1. diamond cubic elemental silicon, pair made of a substitutional Ge dopant and a Cr interstitial defect, charge +1, spin 5/2, about C2v symmetry, nucleus: Si with 3 Si at 2.33 to 2.41 Å, 1 Ge at 2.46 Å and 1 Cr at 2.49 Å, 2.49 Å from the atom with the most spin, mean of 2 alike: DD-PBE0 on HSE06 geometries (remark: the isotropic part lacks core polarization) isotropic ²⁹Si hyperfine coupling a 6.88 MHz, axial ²⁹Si hyperfine coupling b (A∥ = a + 2b) 0.91 MHz